When a Hf atom (in C7H11HfN; bonded to N and 5 C, and to 3 O of the surface) of the adsorbed product of the step O-H* + O-Hf(C5H5)(NMe2)2* → (O)2Hf(C5H5)(NMe2)* + HNMe2 (earlier: HfCp(NMe2)3 binds at O-H and loses NMe2 as HNMe2) on amorphous HfO2 with 6.7 OH per nm² (coverage 0.84 per nm²) is calculated with PBEsol ΔSCF on r2SCAN+rVV10 geometries (remark: its lab check passed, but had no case like this; one small patch, and a learned potential made the glass; its calibration, in a metal, may not carry over; the product may have lower forms; less sure for a transition metal in a compound), the Hf 4f7/2 core ionization energy (relative to the vacuum level of the surface with no adsorbate, calibrated using one experimental peak) is 20.26 eV.